When polar orthorhombic (Pca21) HfO2 with Ca on 3.12% of the cation sites and compensating vacancies on 1.56% of the O sites (clamped to the polar phase's (111) plane at +3% biaxial strain, in its own lowest orientation, one quasi-random Hf31CaO63 cell) is calculated with r2SCAN meta-GGA (remark: not checked against measurements), the smallest pseudocubic lattice constant is 5.098 Å, the intermediate pseudocubic lattice parameter is 5.122 Å and the longest edge of the pseudocubic cell is 5.328 Å.

When the antipolar Pbca phase of Hf0.5Zr0.5O2 with 3.12% of the cations replaced by La, another 3.12% by Sc and 1.56% of the O atoms removed for charge compensation (relaxed lattice parameters and positions (zero stress), one Hf15Zr15LaScO63 SQS, no configurational averaging) is calculated with DFT-LDA (remark: not checked against measurements), the smallest pseudocubic lattice constant is 4.974 Å, the intermediate pseudocubic lattice parameter is 5.040 Å and the longest edge of the pseudocubic cell is 5.202 Å.

We ran r2SCAN meta-GGA on tetragonal (P42/nmc) Hf0.5Zr0.5O2 with Al on 6.25% of the cation sites, compensating vacancies on 1.56% of the O sites and uncompensated vacancies on 3.12% of the O sites (stress-free, one quasi-random Hf15Zr15Al2O61 cell) (remark: not checked against measurements) and found that its smallest pseudocubic lattice constant is 5.049 Å, its intermediate pseudocubic lattice parameter is 5.054 Å and its longest edge of the pseudocubic cell is 5.192 Å.

When antipolar orthorhombic (Pbca) Hf0.5Zr0.5O2 with Y on 6.25% of the cation sites and compensating vacancies on 1.56% of the O sites (clamped to the polar phase's (001) plane at -1% biaxial strain, in its own lowest orientation, one quasi-random Hf15Zr15Y2O63 cell) is calculated with r2SCAN+rVV10 (remark: not checked against measurements), the smallest pseudocubic lattice constant is 5.004 Å, the intermediate pseudocubic lattice parameter is 5.118 Å and the longest edge of the pseudocubic cell is 5.210 Å.

We ran DFT (PBEsol) on Gd-doped, O-deficient tetragonal HfO2 (P42/nmc) with Gd on 6.25% of cation sites and compensating vacancies on 1.56% of O sites (Hf30Gd2O63 SQS supercell, one configuration, matched to the polar phase's (001) plane at 0% biaxial strain, own lowest-energy orientation) (remark: not checked against measurements; the tetragonal cell is distorted, and is tetragonal only on average) and found that its smallest pseudocubic lattice constant is 5.036 Å, its intermediate pseudocubic lattice parameter is 5.091 Å and its longest edge of the pseudocubic cell is 5.247 Å.

We ran r2SCAN+rVV10 on tetragonal (P42/nmc) ZrO2 with La on 12.5% of the cation sites, Si on 6.25% of the cation sites and compensating vacancies on 3.12% of the O sites (stress-free, one quasi-random Zr26La4Si2O62 cell) (remark: not checked against measurements; the tetragonal cell is distorted, and is tetragonal only on average) and found that its smallest pseudocubic lattice constant is 5.153 Å, its intermediate pseudocubic lattice parameter is 5.198 Å and its longest edge of the pseudocubic cell is 5.207 Å.

We ran DFT-LDA on monoclinic (P21/c) HfO2 with Ca on 6.25% of the cation sites and compensating vacancies on 3.12% of the O sites (clamped to the polar phase's (001) plane at -2% biaxial strain, in its own lowest orientation, one quasi-random Hf30Ca2O62 cell) (remark: not checked against measurements) and found that its smallest pseudocubic lattice constant is 4.881 Å, its intermediate pseudocubic lattice parameter is 5.086 Å and its longest edge of the pseudocubic cell is 5.326 Å.

We ran DFT (PBEsol) on t-phase (P42/nmc) Hf0.5Zr0.5O2 with Gd and Ce dopants on 6.25% and 3.12% of the cation sites and compensating vacancies on 1.56% of the O sublattice (relaxed lattice parameters and positions (zero stress), one Zr15Hf14Gd2CeO63 SQS, no configurational averaging) (remark: not checked against measurements) and found that its smallest pseudocubic lattice constant is 5.094 Å, its intermediate pseudocubic lattice parameter is 5.112 Å and its longest edge of the pseudocubic cell is 5.158 Å.

We ran r2SCAN+rVV10 on Mg-doped antipolar orthorhombic Pbca Hf0.5Zr0.5O2 with 3.12% Mg on the cation sites and 1.56% charge-compensating O vacancies on the O sites (Zr16Hf15MgO63 SQS supercell, one configuration, matched to the polar phase's (111) plane at -2% biaxial strain, own lowest-energy orientation) (remark: not checked against measurements) and found that its smallest pseudocubic lattice constant is 4.985 Å, its intermediate pseudocubic lattice parameter is 5.044 Å and its longest edge of the pseudocubic cell is 5.200 Å.

We ran DFT-LDA on the antipolar Pbca phase of Hf0.5Zr0.5O2 with 3.12% of the cations replaced by Ga, another 3.12% by Sc and 1.56% of the O atoms removed for charge compensation (relaxed lattice parameters and positions (zero stress), one Hf15Zr15GaScO63 SQS, no configurational averaging) (remark: not checked against measurements) and found that its smallest pseudocubic lattice constant is 4.964 Å, its intermediate pseudocubic lattice parameter is 5.018 Å and its longest edge of the pseudocubic cell is 5.180 Å.

We ran r2SCAN+rVV10 on Ba-doped, O-deficient tetragonal HfO2 (P42/nmc) with Ba on 3.12% of cation sites and compensating vacancies on 1.56% of O sites (Hf31BaO63 SQS supercell, one configuration, matched to the polar phase's (001) plane at +2% biaxial strain, own lowest-energy orientation) (remark: not checked against measurements; the tetragonal cell is distorted, and is tetragonal only on average) and found that its smallest pseudocubic lattice constant is 5.043 Å, its intermediate pseudocubic lattice parameter is 5.119 Å and its longest edge of the pseudocubic cell is 5.358 Å.

We ran DFT-LDA on monoclinic ZrO2, space group P21/c, with Ca on 3.12% and Ta on 6.25% of cation sites (relaxed lattice parameters and positions (zero stress), one Zr29Ta2CaO64 SQS, no configurational averaging) (remark: not checked against measurements) and found that its smallest pseudocubic lattice constant is 5.081 Å, its intermediate pseudocubic lattice parameter is 5.179 Å and its longest edge of the pseudocubic cell is 5.234 Å.

We ran DFT (PBEsol) on monoclinic (P21/c) HfO2 with uncompensated vacancies on 3.12% of the O sites (clamped to the polar phase's (111) plane at 0% biaxial strain, in its own lowest orientation, Hf32O62 cell) (remark: not checked against measurements; the monoclinic phase is strongly distorted) and found that its smallest pseudocubic lattice constant is 5.052 Å, its intermediate pseudocubic lattice parameter is 5.160 Å and its longest edge of the pseudocubic cell is 5.364 Å.

We ran HSE06 hybrid DFT on vacancy-compensated Pb-doped ZrO2 (monoclinic, P21/c) with 9.38% Pb on cation sites and 4.69% vacancies on O sites (relaxed lattice parameters and positions (zero stress), one Zr29Pb3O61 SQS, no configurational averaging) (remark: not checked against measurements) and found that its smallest pseudocubic lattice constant is 5.125 Å, its intermediate pseudocubic lattice parameter is 5.253 Å and its longest edge of the pseudocubic cell is 5.342 Å.

When Ce-doped antipolar orthorhombic Pbca Hf0.5Zr0.5O2 with 6.25% of the cation sites occupied by Ce (Hf15Zr15Ce2O64 SQS supercell, one configuration, matched to the polar phase's (111) plane at -1% biaxial strain, own lowest-energy orientation) is calculated with DFT-LDA (remark: not checked against measurements), the smallest pseudocubic lattice constant is 4.991 Å, the intermediate pseudocubic lattice parameter is 5.022 Å and the longest edge of the pseudocubic cell is 5.188 Å.

We ran DFT (PBEsol) on vacancy-compensated Mg-doped HfO2 (monoclinic, P21/c) with 3.12% Mg on cation sites and 1.56% vacancies on O sites (Hf31MgO63 SQS supercell, one configuration, matched to the polar phase's (001) plane at 0% biaxial strain, own lowest-energy orientation) (remark: not checked against measurements) and found that its smallest pseudocubic lattice constant is 5.015 Å, its intermediate pseudocubic lattice parameter is 5.221 Å and its longest edge of the pseudocubic cell is 5.262 Å.

When P21/c Hf0.5Zr0.5O2 co-doped with 12.5% Gd and 6.25% Ce on the cation sublattice, charge-compensated by vacancies on 3.12% of O sites (relaxed lattice parameters and positions (zero stress), one Hf13Zr13Gd4Ce2O62 SQS, no configurational averaging) is calculated with HSE06 hybrid DFT (remark: not checked against measurements), the smallest pseudocubic lattice constant is 5.215 Å, the intermediate pseudocubic lattice parameter is 5.236 Å and the longest edge of the pseudocubic cell is 5.371 Å.

We ran DFT-LDA on HfO2 with the monoclinic P21/c structure and 6.25% cationic substitution by Ti (Hf30Ti2O64 SQS supercell, one configuration, matched to the polar phase's (001) plane at 0% biaxial strain, own lowest-energy orientation) (remark: not checked against measurements) and found that its smallest pseudocubic lattice constant is 4.958 Å, its intermediate pseudocubic lattice parameter is 5.170 Å and its longest edge of the pseudocubic cell is 5.190 Å.

We ran DFT (PBEsol) on tetragonal (P42/nmc) Hf0.5Zr0.5O2 with Ga on 12.5% of the cation sites and compensating vacancies on 3.12% of the O sites (clamped to the polar phase's (111) plane at +2% biaxial strain, in its own lowest orientation, one quasi-random Hf14Zr14Ga4O62 cell) (remark: not checked against measurements; the tetragonal cell is distorted, and is tetragonal only on average) and found that its smallest pseudocubic lattice constant is 5.082 Å, its intermediate pseudocubic lattice parameter is 5.083 Å and its longest edge of the pseudocubic cell is 5.211 Å.

When vacancy-compensated Ga-doped ZrO2 (monoclinic, P21/c) with 6.25% Ga on cation sites and 1.56% vacancies on O sites (Zr30Ga2O63 SQS supercell, one configuration, matched to the polar phase's (001) plane at -1% biaxial strain, own lowest-energy orientation) is calculated with r2SCAN+rVV10 (remark: not checked against measurements), the smallest pseudocubic lattice constant is 5.000 Å, the intermediate pseudocubic lattice parameter is 5.208 Å and the longest edge of the pseudocubic cell is 5.322 Å.

When HfO2 with the monoclinic P21/c structure and 6.25% cationic substitution by Ce (Hf30Ce2O64 SQS supercell, one configuration, matched to the polar phase's (111) plane at +2% biaxial strain, own lowest-energy orientation) is calculated with r2SCAN+rVV10 (remark: not checked against measurements), the smallest pseudocubic lattice constant is 4.965 Å, the intermediate pseudocubic lattice parameter is 5.118 Å and the longest edge of the pseudocubic cell is 5.324 Å.

We ran DFT-LDA on monoclinic ZrO2, space group P21/c, with Y on 6.25% and Nb on 6.25% of cation sites (relaxed lattice parameters and positions (zero stress), one Zr28Y2Nb2O64 SQS, no configurational averaging) (remark: not checked against measurements) and found that its smallest pseudocubic lattice constant is 5.090 Å, its intermediate pseudocubic lattice parameter is 5.189 Å and its longest edge of the pseudocubic cell is 5.240 Å.

We ran r2SCAN+rVV10 on vacancy-compensated Sr-doped ZrO2 (monoclinic, P21/c) with 3.12% Sr on cation sites and 1.56% vacancies on O sites (Zr31SrO63 SQS supercell, one configuration, matched to the polar phase's (001) plane at -3% biaxial strain, own lowest-energy orientation) (remark: not checked against measurements) and found that its smallest pseudocubic lattice constant is 4.914 Å, its intermediate pseudocubic lattice parameter is 5.123 Å and its longest edge of the pseudocubic cell is 5.415 Å.

We ran DFT (PBEsol) on Cd-doped, O-deficient tetragonal HfO2 (P42/nmc) with Cd on 3.12% of cation sites and compensating vacancies on 1.56% of O sites (relaxed lattice parameters and positions (zero stress), one Hf31CdO63 SQS, no configurational averaging) (remark: not checked against measurements; the tetragonal cell is distorted, and is tetragonal only on average; the atoms moved further after the cell was relaxed, which leaves some stress) and found that its smallest pseudocubic lattice constant is 5.058 Å, its intermediate pseudocubic lattice parameter is 5.058 Å and its longest edge of the pseudocubic cell is 5.167 Å.